Simulation summary

## intermetallic MoNiAu2 (P4mm)
hybrid DFT (HSE06) results
remark: doubtful: it includes the strain energy of another functional's geometry
formation energy: 0.18 eV/atom

## SrCaMgPSb (Cmc21)
SevenNet-l3i5 (machine-learned potential) results
formation energy: -1.00 eV/atom

## Li2AlGaTe2Se2 (P1)
PET-OMat-S (machine-learned potential) results
formation energy: -0.83 eV/atom

## intermetallic U2Ir2Tl (P4/mbm)
hybrid DFT (HSE06) results
remark: doubtful: it includes the strain energy of another functional's geometry
formation energy: -0.70 eV/atom